| formula | space group | case | method | lowest zone-center optical phonon frequency (negative if imaginary) [1/cm] |
|---|---|---|---|---|
| In4Bi | P-3m1 | -1.6% uniaxial strain along [1-100] | PBEsol | 18.83 |
| Zr3Mg | I4/mmm, #139 | (001) plane strained biaxially by -1.5% | HSE06 | 79.64 |